First-principles data

[HSE06 on r2SCAN geometries] amorphous InGaZnO4, O atom (bonded to 1 In, 1 Ga and 1 Zn at 1.79 to 2.16 Å), defect-free, quenched sample 5 (remark: such values missed their lab check; a learned potential made the glass): C_Q(¹⁷O) = 5.18 MHz
[LAK on r2SCAN geometries] amorphous In-Ga-Zn oxide (In:Ga:Zn = 4:1:1), O atom (bonded to 2 In and 2 Ga at 1.90 to 2.51 Å), defect-free, quenched sample 3 (remark: such values missed their lab check; a learned potential made the glass): C_Q(¹⁷O) = 3.50 MHz
[r²SCAN] amorphous 1:2:1 indium-gallium-zinc oxide, O atom (bonded to 2 In and 1 Ga; 3.08 Å from the defect) at interstitial H (charge -1; as H on metal; nearest metals Ga at 1.6 Å, Ga at 2.4 Å, Ga at 2.7 Å, Ga at 2.8 Å and Zn at 3.4 Å) (remark: such values missed their lab check; a learned potential made the glass; usually not the lowest form at this charge): C_Q(¹⁷O) = 5.65 MHz, ηQ = 0.17
[LAK on r2SCAN geometries] non-crystalline In-Ga oxide of metal composition In:Ga = 1:2, O atom (bonded to 3 In and 1 Ga; 2.94 Å from the defect) at interstitial H (charge -1; as H on metal; nearest metals Ga at 1.5 Å, In at 3.0 Å, In at 3.0 Å, Ga at 3.1 Å and Ga at 3.2 Å) (remark: such values missed their lab check; a learned potential made the glass; usually not the lowest form at this charge): C_Q(¹⁷O) = 3.22 MHz
[r²SCAN] amorphous 1:3:6 indium-gallium-zinc oxide, O atom (bonded to 1 Ga and 3 Zn; 3.51 Å from the defect) at interstitial H (charge -1; as a hydroxyl; nearest metals Zn at 2.4 Å, Zn at 2.4 Å, Zn at 2.6 Å, Ga at 2.7 Å and Ga at 2.8 Å) (remark: such values missed their lab check; a learned potential made the glass; metals trap two of the electrons, and in HSE06 such forms are almost never as stable as charge +1; includes a lasting rearrangement of the glass): C_Q(¹⁷O) = 2.77 MHz, ηQ = 0.78
[HSE06 on r2SCAN geometries] amorphous In-Ga-Zn oxide (In:Ga:Zn = 2:2:1), O atom (bonded to 2 In and 1 Zn; 2.92 Å from the defect) at interstitial H (charge -1; as a hydroxyl; nearest metals Zn at 2.6 Å, In at 2.7 Å, In at 2.8 Å, In at 3.0 Å and Ga at 3.2 Å) (remark: such values missed their lab check; a learned potential made the glass; metals trap two of the electrons, and in HSE06 such forms are almost never as stable as charge +1; includes a lasting rearrangement of the glass): C_Q(¹⁷O) = 5.48 MHz
[HSE06 on r2SCAN geometries] non-crystalline Ga-Zn oxide of metal composition Ga:Zn = 2:1, O atom (bonded to 1 Ga and 2 Zn; 3.91 Å from the defect) at interstitial H (charge -1; as H on metal; nearest metals Zn at 1.6 Å, Zn at 1.7 Å, Zn at 2.4 Å, Zn at 2.8 Å and Ga at 3.5 Å) (remark: such values missed their lab check; a learned potential made the glass; usually not the lowest form at this charge; includes a lasting rearrangement of the glass): C_Q(¹⁷O) = -3.77 MHz
[r2SCAN with semicore states] amorphous 3:1:1 indium-gallium-zinc oxide, O atom (bonded to 2 In and 1 Ga at 1.90 to 2.13 Å), defect-free quenched configuration #2 (remark: such values missed their lab check; a learned potential made the glass): C_Q(¹⁷O) = 5.85 MHz
[HSE06 on r2SCAN geometries] amorphous In-Ga-Zn oxide (In:Ga:Zn = 2:1:1), O atom (bonded to 1 In and 2 Ga at 1.82 to 2.16 Å), defect-free, quenched sample 7 (remark: such values missed their lab check; a learned potential made the glass): C_Q(¹⁷O) = 5.77 MHz
[r²SCAN] amorphous In-Ga-Zn oxide (In:Ga:Zn = 5:1:3), O atom (neighbours Ga at 1.87 Å (which has 3 O), In at 2.14 Å (6 O), In at 2.32 Å (5 O); 3.74 Å from the defect) at an O vacancy holding one H (charge -1; as H on metal; the missing O was bonded to 1 Ga and 2 Zn; nearest metals Zn at 2.0 Å, Zn at 2.0 Å, Ga at 2.1 Å, In at 2.6 Å and Ga at 3.3 Å) (remark: such values missed their lab check; a learned potential made the glass; metals trap two of the electrons, and in HSE06 such forms are almost never as stable as charge +1): C_Q(¹⁷O) = 2.53 MHz, ηQ = 0.79
[LAK on r2SCAN geometries] amorphous 10:1:1 indium-gallium-zinc oxide, O atom (bonded to 2 In and 1 Ga at 1.87 to 2.19 Å), defect-free quenched configuration #3 (remark: such values missed their lab check; a learned potential made the glass): C_Q(¹⁷O) = 2.81 MHz